Task: estimate the PET-OMat-S (machine-learned potential) result for MgNi4P2 (R-3m) (remark: without LO-TO splitting).
Answer: highest phonon wavenumber at q = 0 (without LO–TO splitting) 377 cm-1

Q: What does LDA give for the (100) surface plane of Pt₄Ni₄Ga (I4/mmm) (7.8-Å-thick slab)?
A: The near-Fermi-level density of states (DOS, window half-width ≈ 0.2 eV) is 1.583 states/eV per atom, the near-EF spin polarization is -35.04 % and the maximum local spin moment is 0.460 μB.

Task: estimate the r²SCAN result for W substituting for Mo (next to 6 Se) in a sheet of NbMo2Se4Te2 (1 in 6) (remark: doubtful: the cells may differ in a second way, such as a distortion that only some of them made, so their differences needn't come from the stated change).
Answer: near-Fermi-level density of states (DOS, window half-width ≈ 0.4 eV) 0.511 states/eV per atom

Q: What does MACE-MPA-0 (machine-learned potential) give for Cs₂Bi₂O₅ (P1) (remark: doubtful: it relaxed to a cell whose proportions differ from the given one's by over 8%)?
A: The formation energy from the elements is -1.37 eV atom⁻¹.